Calculations on the (110) facet of Ru₇Sc₄Ge₆ (Im3̄m) with DFT-r2SCAN yield an E_surf of 1.73 J/m^2. Calculations on CuSr₂Si (P6₃/mmc) with r2SCAN+rVV10 (remark: the magnetic order is undecided) yield a highest magnetic moment on any atom of 0.02 μB, a μ_0M_s of 0.02 T and a magnitude of the spin polarisation of the Fermi-level density of states of 5 %. With DFT-r2SCAN, we obtain for Na₃Al₂P₃O₁₂ (C2/c) a density of 3.08 g/cm3, an E_compound − E_competing phases of 2 meV/atom and an energy of cohesion of 5.43 eV per atom. With DFT-r2SCAN, we obtain for La₂SrS₃F₂ (P4/nmm) a volume of 21.2 Å³/atom. With DFT-r2SCAN, we obtain for the (112̄2) facet of Ir₃Lu₅ (P6₃/mcm) a work function Φ of 3.35 eV. With r2SCAN+rVV10, we obtain for Zn₃Tl₂O₄ (C2/c) a density of 8.20 g/cm3, an E_compound − E_competing phases of 101 meV/atom and an energy of cohesion of 3.59 eV per atom. Calculations on Hg₂BiF₇ (Cc) with DFT-r2SCAN yield a ΔEf of -1.98 eV per atom. Calculations on KAs₄O₆Cl (P6/mmm) with DFT-HSE06 yield a computed band gap Eg of 4.60 eV.